With PET-MAD-S 1.6+D3(BJ) (machine-learned potential), we obtain for pyrite-type PbO2 (under +3% shear between [110] and [001]) an energy relative to the unstrained cell of 2.682 meV/atom and a shear stress of 2.273 GPa. With PET-OMAD-S (machine-learned potential), we obtain for PbCd2SeTe2 (Cm) (+1.5% uniaxial strain along [010], other dimensions held) an energy relative to the unstrained cell of 1.213 meV/atom and a uniaxial stress, positive in tension of 0.724 GPa.